First-principles data

formula, symmetry, theory, result
Na3LaPu2Te6, C2/m, r2SCAN+rVV10, nearest-neighbour bond length d(Pu–Te) 3.15 Å; nearest-neighbour bond length d(La–Te) 3.21 Å; nearest-neighbour bond length d(Na–Te) 3.21 Å
YMgPd2Ga2, P-3m1, r²SCAN, nearest-neighbour bond length d(Pd–Ga) 2.52 Å; nearest-neighbour bond length d(Mg–Pd) 2.85 Å; nearest-neighbour bond length d(Y–Ga) 3.15 Å
LaY2Si6, P6/mmm, r²SCAN, d_NN(Si–Si) 2.31 Å; nearest-neighbour bond length d(Y–Si) 3.13 Å; nearest-neighbour bond length d(La–Si) 3.16 Å
CsPb2GaF8, P-1, r²SCAN, nearest-neighbour bond length d(Ga–F) 1.88 Å; nearest-neighbour bond length d(Pb–F) 2.28 Å; nearest-neighbour bond length d(Cs–F) 3.00 Å
RbMnRhCl6, P312, r2SCAN+U+rVV10, nearest-neighbour bond length d(Rh–Cl) 2.35 Å; nearest-neighbour bond length d(Mn–Cl) 2.53 Å; nearest-neighbour bond length d(Rb–Cl) 3.23 Å
ordered Zr0.5Ti0.5Br2, Cm, r2SCAN+U+rVV10, nearest-neighbour bond length d(Ti–Br) 2.68 Å; nearest-neighbour bond length d(Zr–Br) 2.69 Å
C16H12CdN10O6, P-1, r2SCAN+rVV10, nearest-neighbour bond length d(C–H) 1.08 Å; nearest-neighbour bond length d(C–N) 1.17 Å; nearest-neighbour bond length d(O–N) 1.22 Å; d_NN(C–C) 1.37 Å; nearest-neighbour bond length d(Cd–N) 2.29 Å
AgAuSe2, P21/c, r²SCAN, nearest-neighbour bond length d(Au–Se) 2.51 Å; nearest-neighbour bond length d(Ag–Se) 2.55 Å
KLiNp2Te4, Cmcm, r2SCAN+rVV10, nearest-neighbour bond length d(Li–Te) 2.71 Å; nearest-neighbour bond length d(Np–Te) 3.15 Å; nearest-neighbour bond length d(K–Te) 3.47 Å
Gd2PdSi3, P6/mmm, r²SCAN, d_NN(Si–Si) 2.34 Å; nearest-neighbour bond length d(Pd–Si) 2.37 Å; nearest-neighbour bond length d(Gd–Si) 3.12 Å; nearest-neighbour bond length d(Gd–Pd) 3.13 Å
LaPo2, P4/nmm, r2SCAN+rVV10, d_NN(Po–Po) 3.31 Å; nearest-neighbour bond length d(La–Po) 3.40 Å
Ag6PaCl12, R-3, r2SCAN+rVV10, nearest-neighbour bond length d(Pa–Cl) 2.55 Å; nearest-neighbour bond length d(Ag–Cl) 2.57 Å